Computed values

crystal	symmetry	method	remark	net magnetic moment [μB/atom]
α-MoSi$_2$	-	DFT (r2SCAN)	-	0.00
GeSi$_7$	P$\bar{4}$3m	r²SCANh	-	0.00
AgCuHgSiSe$_4$	I$\bar{4}$	r²SCAN+rVV10	-	0.00
rock-salt LaSb	Fm-3m	DFT-PBEsol	-	0.00
hexagonal PtPb	-	DFT (r2SCAN)	-	0.00
NaCl-type HoP	-	r²SCAN+rVV10	4f moments left out	0.00
Mg16InSn15O48	R3	r²SCANh	the magnetic order is undecided	0.01
intermetallic Hg$_7$Cd$_4$	P$\bar{6}$m2	r²SCAN+rVV10	-	0.00
Sm$_5$In$_2$Te$_2$ (samarium indium telluride)	Cmce	r²SCAN+rVV10	4f moments left out	0.33
intermetallic SmZn$_2$Al$_2$	I4/mmm	DFT (r2SCAN)	4f moments left out	0.00
Er$_2$GeO$_5$	C2/c	hybrid DFT (HSE06)	4f moments left out	0.00
Y$_3$Ge$_5$ (yttrium germanide)	P$\bar{6}$2c	DFT (r2SCAN)	-	0.00
double perovskite La$_2$FeCrO$_6$	P2$_1$/c	hybrid DFT (HSE06)	-	0.20
intermetallic Ir$_2$GaSn$_2$	P6$_3$/mmc	DFT (r2SCAN)	-	0.00
RbKSiS$_3$	C2/m	hybrid DFT (HSE06)	-	0.00
RuTaO4	I41md	DFT (r2SCAN)	the magnetic order is undecided	0.17